Calculated properties

orthorhombic Ir₂W (Pnma) | DFT-r2SCAN | energy of formation -0.37 eV/atom
rhombohedral Al₄Ir₃ (R3̄m) | DFT-r2SCAN | volume 14.8 Å³/atom
tetragonal SnHgRb₂Se₄ (I4̄2m) | DFT-HSE06 | calculated band gap 2.44 eV
BiHgO2Cl (P21/m) | r2SCAN+rVV10 | density 8.22 g/cm³ | energy above competing phases 36 meV/atom | cohesive energy 3.08 eV/atom